Calculated properties

| Compound | Space group | Case | expt. | Method | Remark | Result |
|---|---|---|---|---|---|---|
| NbPtS₄ | P2/m, #10 | - | - | LAK | - | density of states within about 0.2 eV of the Fermi level 0.599 states/eV per atom |
| MgNa2SnS4 | P-42m | - | - | rSCAN | - | mean electron mass 0.33 m_e |
| Sc3Ni2Cu | P-3m1 | - | - | WC | - | calculated band gap 0.0 eV |
| NiPt | Amm2, #38 | - | NiPt (disordered, Fm-3m): saturation moment per atom = 0.25 μB (disordered, vibrating sample magnetometer) | WC | - | net moment 0.5 μB/atom |
| L10 CoNi | - | started as P4/mmm | - | RPA@PBEsol | doubtful: it includes the strain energy of another functional's geometry | energy of formation 0.0 eV/atom |
| Na₂LaInSe₄ | P2/m, #10 | on the lattice of Na2LaBiSe4 | - | PBEsol | - | calculated band gap 0.4 eV |
| Cr₂InC | P6₃/mmc, #194 | - | - | r2SCAN | doubtful: the run may have ended in a false, metastable or unconverged electronic or spin state | volume 13 Å³/atom |
| C₅H₄Br₂OS₂ | C2/c, #15 | - | - | rVV10 | - | energy of formation -0.2 eV/atom |
| hexagonal dipalladium silicide | - | -0.75% uniaxial strain along [11-20] | unstrained Pd2Si (Fe2P type, P-62m): a = 6.496, c = 3.433 Å, density = 9.589 g/cm³ (X-ray density) | r2SCAN | - | lattice constant a 6.471 Å; lattice constant c 3.516 Å; density 9.460 g/cm³; mean distance to the nearest neighbour 2.454 Å; shortest distance from Pd to its first shell of neighbours 2.400 Å; longest distance from Pd to its first shell of neighbours 2.852 Å |
| BaSrCo₄P₈ | P4/mmm, #123 | at 12 GPa | - | SOGGA | - | density of states within about 0.4 eV of the Fermi level 0.520 states/eV per atom |
| As₂TeO₆ | Aea2, #41 | - | - | r2SCAN | - | volume 14 Å³/atom |
| MgCd₂Zn₂O₅ | I-4m2, #119 | -1.6% biaxial strain in the (001) plane | - | HSE06 | - | onset of strong absorption (10 per μm) 2.832 eV; reflectance at 589 nm 15.98 %; refractive index at 589 nm 2.313; extinction coefficient at 589 nm 0.193; refractive index at 193 nm 1.888; extinction coefficient at 193 nm 0.398 |